Simulation summary

Within HSE06 on r2SCAN geometries, an In atom (neighbours O at 2.05, 2.05, 2.06, 2.21 and 2.30 Å; nearest metal Zn at 3.12 Å; 2.61 Å from the defect) at interstitial H (charge +1; as a hydroxyl; nearest metals In at 2.6 Å, In at 2.7 Å, In at 2.7 Å, Zn at 2.7 Å and Zn at 3.6 Å) in amorphous InGaZnO4 of low density (5.24 g/cm³) (remark: such values missed their lab check, which had only other elements; a learned potential made the glass) is found to have a QCC C_Q for In-115 of -245 MHz and an asymmetry parameter of the nuclear quadrupole interaction of 0.72.
Within rev-vdW-DF2, the bond scission of adsorbed NCCN that gives CCN* and N* on ruthenium (10-15) is found to have a length of the breaking N-C bond in the transition state of 1.94 Å, a modulus of the imaginary harmonic frequency of the transition structure on a rigid slab of 501 1/cm, a net Bader charge of the adsorbate at the transition state of -1.88 e and a zero-point energy correction to the forward activation energy of -0.08 eV.
H2S/H:4H-SiC(0001), with each top-layer Si bonded to a single H (coverage 1.02 × 10¹⁴ cm⁻², molecular state) was studied in r2SCAN+rVV10, where its nearest nonbonded approach of adsorbate S to surface H equals 3.30 Å and its largest S-H bond length change upon adsorption equals 0.001 Å.
Within scalar-relativistic r2SCAN, an isolated neutral Ne–P atom pair (μ < 0 if P is δ−, lowest-energy electronic solution found) is found to have a dipole at 0.1 Å internuclear separation of 3.67 D, a dipole at 0.125 Å internuclear separation of 3.13 D, a dipole at 0.15 Å internuclear separation of 2.63 D, a dipole at 0.2 Å internuclear separation of 1.90 D, a dipole at 0.25 Å internuclear separation of 1.52 D and a dipole at 0.3 Å internuclear separation of 1.41 D.
the bond scission of adsorbed CHCF2 that gives CCF2* and H* on iridium (111) was studied in rev-vdW-DF2 (remark: not checked against measurements), where its ΔE_rxn (species adsorbed separately) equals -0.16 eV.
Within harmonic transition-state theory on optB88-vdW//rev-vdW-DF2, the reaction EtCpH* → (EtCp)* + H* on Co/Si-terminated CoSi2(110) (EtCpH: 1-ethylcyclopentadiene) (remark: the same calculation in rev-vdW-DF2 missed its lab check on barriers) is found to have a log10(kf/s⁻¹) at 200 °C of 5.3, a log10(kf/s⁻¹) at 300 °C of 6.7, a log10(kf/s⁻¹) at 400 °C of 7.7, a log10(k_rev/s⁻¹) at 300 °C, per site at unit coverages of 7.2 and a log10 of the reactive uptake coefficient per gas-surface collision at T = 300 °C of -0.1.
One Ar atom in glassy HfSiO4 (lowest-energy site in one cell, centered 3.01 Å from the nearest atom of the pristine glass, shortest contact Ar–O 3.07 Å) was studied in rev-vdW-DF2 on r2SCAN+rVV10 geometries (remark: not checked against measurements; a learned potential made the glass), where its incorporation energy relative to the isolated gas species (negative if bound) equals -0.17 eV.
one Ar atom on free-standing monolayer 1H-MoS2 with two neighbouring S vacancies in the upper face (in its physisorption well on the upper side) was studied in HSE06-D3(BJ) on r2SCAN+rVV10 geometries, where its theoretical occupied–unoccupied gap at the Brillouin-zone centre (79-atom periodic sheet) equals 1.47 eV.
The reaction Ru(C5H5)(CO)2* + H2 → RuH(C5H5)(CO)2* + H* (with that H on an atom that held the fragment, and then RuC7H6O2 leaves to the gas) on amorphous SiO2 with 4.1 OH per nm², carrying the product of O-H* + RuCpEt(CO)2 → O-Ru(C5H5)(CO)2* + C2H6 (1.45 nm² cell) was studied in HSE06-D3(BJ)//r2SCAN+rVV10 (remark: not checked against measurements; one patch of a glass that a learned potential made; the precursor's own reaction is doubtful; the slab has a lower form), where its activation energy from the adsorbed state equals 1.19 eV, its ETS relative to the separated reactants equals 1.08 eV, its adsorbed-product state energy with respect to the isolated reactants equals -0.78 eV, its energy of the separated products relative to the separated reactants equals 0.24 eV and its energy of desorption of the volatile product equals 1.02 eV.
hafnium-doped wurtzite Al0.75Sc0.25N (6.25% of the cation sites) with 2.08% compensating cation vacancies ((0001) epitaxial film, -2% biaxial strain, alloy modeled by one Al32Sc12Hf3N48 SQS) was studied in r2SCAN+rVV10, where its mean Born effective charge of nitrogen at right angles to the c axis equals -2.74 e and its mean c-axis Born effective charge of N equals -2.92 e.
Within r2SCAN meta-GGA, the N-for-O substitution in amorphous In-Zn oxide with 1 In to every 2 Zn (O site, d(O–Zn) = 2.02, 2.04 Å and d(O–In) = 2.09, 2.16 Å in the pristine structure) (remark: a learned potential made the glass; not checked against measurements, and a related check on crystals missed; one site in one model; in a larger cell the conduction band may take its electrons) is found to have an energy of reaction of ½N2 with the oxygen vacancy of charge 0 to give a filled site of charge -1 (Fermi level at the bottom of the conduction band, negative if energetically favourable) of 1.23 eV and an energy of reaction of ½N2 with the oxygen vacancy of charge +2 to give a filled site of charge -1 (Fermi level at the bottom of the conduction band, negative if energetically favourable) of 2.04 eV.
Within HSE06 hybrid DFT, aluminum at the zirconium position (AlZr) in HfZrO4 [Pc] (polar orthorhombic phase, Hf and Zr in alternate (001) planes, charge 0, spin 1/2, about C1 symmetry, nucleus: Zr with 7 O at 2.03 to 2.31 Å, 4.79 Å from the atom with the most spin) (remark: a lower, rearranged state exists) is found to have a ⁹¹Zr quadrupole coupling constant CQ of 23.4 MHz, a nuclear quadrupole coupling asymmetry η of 0.82 and a N↑ − N↓ in the atom's Voronoi cell of 0.001 electrons.
Within r2SCAN meta-GGA, heavily silicon-doped ZnO (P63mc, 2.78% of the zinc replaced, 1.2×10²¹ dopant atoms/cm³) (neutral impurities periodically arranged on sites of 3m symmetry, cell dimensions from r2SCAN for the undoped crystal) (remark: not checked against measurements) is found to have a mean Si nearest-neighbour bond length of 1.663 Å, a shortest distance from Si to an atom in its first coordination shell of 1.662 Å, a longest Si nearest-neighbor bond length of 1.663 Å, an off-centre displacement of silicon of 0.01 Å and an average first-shell distance around the replaced atom in the undoped lattice of 1.973 Å.
the gas-phase reaction Rh(hfac)(cod) → Rh(cod) + hfac (cod: 1,5-cyclooctadiene, hfac: hexafluoroacetylacetonato) was studied in PBE0-D3(BJ), where its d_reactant(Rh-O), leaving ligand equals 2.054 Å, its total Wiberg-Mayer bond order to the leaving ligand equals 0.63, its net Bader charge on the leaving group in the reactant equals -0.71 e and its De (frozen fragment geometries) equals 508 kJ mol⁻¹.
Within r2SCAN+rVV10, the reaction C2H2(g) → C2H2* (addition to dangling bonds; one C atom bonds to each site) at the two atoms of the upper terrace's last dimer (bare Si and bare Si) on stepped Si(001)-(2×1) with rebonded SB steps, H-terminated except at the reaction site (lateral cell area of 4.73 nm²) (remark: not checked against measurements) is found to have a reaction energy relative to the separated reactants of -3.11 eV.
An In atom (bonded to 6 O; 2.82 Å from the defect) at interstitial H (charge +1; as a hydroxyl; nearest metals Ga at 2.4 Å, In at 2.6 Å, In at 2.7 Å, In at 2.8 Å and In at 3.1 Å) in amorphous InGaZnO_x (In/Ga/Zn molar ratio 2/1/3) was studied in LAK on r2SCAN geometries (remark: such values missed their lab check, which had only other elements; a learned potential made the glass), where its QCC C_Q for In-115 equals 173 MHz.
EtCOOH adsorbed on Mo(110), with half a layer of O in threefold hollows (2×1) (coverage 0.89 × 10¹⁴ cm⁻², molecular state) was studied in vdW-DF2, where its shortest bond from adsorbate O to surface Mo equals 2.28 Å.
the gas-phase reaction NiCp(allyl) → NiCp + allyl was studied in a collision-limit estimate on r2SCAN-D4//PBE0-D3(BJ) (remark: not checked against measurements), where its log10 of the upper-bound first-order rate constant (s⁻¹) in the high-pressure limit at 200 °C equals -17.9, its log10 of the upper-bound first-order rate constant (s⁻¹) in the high-pressure limit at 300 °C equals -11.2 and its log10 of the upper-bound first-order rate constant (s⁻¹) in the high-pressure limit at 400 °C equals -6.6.
Within r2SCAN+rVV10, MoCl5 on W(110) with one threefold-hollow O per two surface W atoms in a (2×1) arrangement (coverage 0.88 × 10¹⁴ cm⁻², molecular state) (remark: at best metastable, as a reacted form is lower in r2SCAN+rVV10) is found to have a shortest bond from adsorbate Cl to surface W of 2.52 Å and a largest Mo-Cl bond length change upon adsorption of 0.364 Å.
F-43m SiGe containing 7.3×10²⁰ cm⁻³ of Tl_Si defects (3.12% of Si sites) (ordered alloy, neutral dopants in a periodic supercell, undoped r2SCAN lattice parameters, without SOC) was studied in LAK on r2SCAN geometries (remark: not checked against measurements), where its energy of the lowest split conduction-band-edge level in the doped crystal relative to the undoped edge equals 0.040 eV, its spectral weight of the lowest level of the split conduction band edge equals 89 %, its energy of the second-lowest split conduction-band-edge level in the doped crystal relative to the undoped edge equals 0.169 eV and its CB-edge spectral weight in the 2nd-lowest split level equals 8 %.
Within ωB97M(2)//PBE0-D3(BJ), the gas-phase reaction GeH3(vinyl) → GeH4 + C2H2 (remark: not checked against measurements) is found to have a reaction enthalpy at 298 K of 155.2 kJ mol⁻¹.
an isolated neutral Te–Au atom pair (lowest electronic state found, head-on collision, vs. center-of-mass energy) was studied in scalar-relativistic Hartree-Fock (remark: not checked against measurements), where its minimum approach distance at an energy of 1 eV equals 2.113 Å, its minimum approach distance at an energy of 3 eV equals 1.993 Å, its minimum approach distance at an energy of 10 eV equals 1.787 Å, its minimum approach distance at an energy of 30 eV equals 1.556 Å, its minimum approach distance at an energy of 100 eV equals 1.284 Å and its minimum approach distance at an energy of 300 eV equals 1.033 Å.
Al(EtCp)(CH3)2 adsorbed on Al/Ni-terminated NiAl(110) was studied in RPBE//rev-vdW-DF2 (remark: the same calculation in rev-vdW-DF2 missed its lab check), where its adsorption energy, with more negative values meaning stronger binding equals 0.82 eV and its E_form (ref. Al(s), CH4(g), H2(g)) equals 10.16 eV.
[Ge(C2O4)(OH)4]²⁻(aq) (octahedral, singlet, ligand bound by 2 carboxyl O; ligand, in any protonation state: oxalate) was studied in B3LYP-D4/C-PCM with no outer waters, where its d(O–H) of the most positively charged hydrogen equals 0.968 Å, its ZPE correction equals 209.9 kJ mol⁻¹ and its ligancy of Ge equals 6.
Sc_Al–V_N pair at the 180° (10-10) DW in wurtzite-phase AlN (IDB* zigzag boundary, defect charge q = +1, at (0.333, 0.667, 0) and (-0.333, 0.333, 0) in units of the non-polar parent's lattice vectors, sheet density of one defect per 93 Å², wall translated with a flat profile) was studied in PBEsol on r2SCAN+rVV10 geometries (remark: not checked against measurements; uncorrected for its images' field, which can attract the wall), where its Ea for domain-wall motion past the defect (overall, easy direction) equals 3.168 eV and its overall activation energy for the domain wall to cross the defect, harder direction equals 3.199 eV.
An In atom (bonded to 6 O; to 5 O without the defect; 2.73 Å from the defect) at interstitial H (charge -1; as a hydroxyl; nearest metals In at 2.7 Å, In at 2.7 Å, In at 3.0 Å, In at 3.3 Å and In at 3.5 Å) in amorphous InGaZnO_x (In/Ga/Zn molar ratio 3/1/1) was studied in HSE06 on r2SCAN geometries (remark: such values missed their lab check, which had only other elements; a learned potential made the glass; it may ionize in a larger cell; metals trap two of the electrons, and in HSE06 such forms are almost never as stable as charge +1; the sign means little, as η is near 1), where its QCC C_Q for In-115 equals 246 MHz.
Within HSE06 on r2SCAN geometries, an O atom (bonded to 3 In and 1 Zn; 3.91 Å from the defect) at interstitial H (charge -1; as a hydroxyl; nearest metals Zn at 2.3 Å, Zn at 2.3 Å, In at 2.5 Å, Zn at 2.6 Å and Zn at 2.6 Å) in amorphous ternary oxide containing indium and zinc in a mole ratio of 1 to 5 (remark: such values missed their lab check; a learned potential made the glass; it may ionize in a larger cell; metals trap two of the electrons, and in HSE06 such forms are almost never as stable as charge +1; includes a lasting rearrangement of the glass) is found to have a nuclear quadrupole coupling constant C_Q of ¹⁷O of 3.59 MHz.
wz-ZnO with Mg on 25% of all cation sites, added plane by plane to adjacent (0001) layers (no applied stress or strain, modeled with a Zn36Mg12O48 cell) was studied in HSE06 hybrid DFT (remark: the same calculation in r2SCAN+rVV10 missed its lab check), where its high-frequency relative permittivity ε∞ perpendicular to c equals 3.46 and its ε∞ parallel to c equals 3.45.
monoclinic (P21/c) HfO2 with Er on 12.5% of the cation sites and compensating vacancies on 3.12% of the O sites (stress-free, one quasi-random Hf28Er4O62 cell) was studied in r2SCAN+rVV10, where its effective coordination number of Er equals 6.6, its average first-shell bond length of Er equals 2.263 Å, its effective coordination number of Hf equals 6.5, its average first-shell bond length of Hf equals 2.120 Å, its effective coordination number of O equals 3.4 and its average first-shell bond length of O equals 2.132 Å.
Within scalar-relativistic LDA, an isolated neutral Mo–Xe atom pair (lowest potential curve found, separated-atom asymptote set to zero) (remark: not checked against measurements) is found to have a V(r = 0.35 Å) of 8632.4 eV, a V(r = 0.4 Å) of 5941.9 eV, a V(r = 0.45 Å) of 4280.0 eV, a V(r = 0.5 Å) of 3185.4 eV, a V(r = 0.6 Å) of 1827.0 eV and a V(r = 0.7 Å) of 1059.1 eV.
a T-phase (P42/nmc) ZrO2 (100) film with 12 layers of metal ions and vacuum on both sides (orientation given in the axes of a 3.6 × 3.6 × 5.2 Å cell, both faces clean) was studied in r2SCAN+rVV10 (remark: not checked against measurements; the k-mesh can miss a band edge), where its χ (bulk CBM, two-surface average) equals 1.62 eV.
The reaction Mo(CO)5* + H2 → Mo(CO)5(H2) (which leaves the surface) on β-Si3N4(0001) with 6.0 OH and 6.0 NH per nm², carrying the product of Mo(CO)6 → Mo(CO)5* + CO (slab cell with a surface area of 1.50 nm²) was studied in r2SCAN+rVV10 (remark: not checked against measurements; the saddle may be that of another motion; the slab has a lower form), where its activation energy from the adsorbed state equals 0.64 eV and its ETS relative to the separated reactants equals 0.55 eV.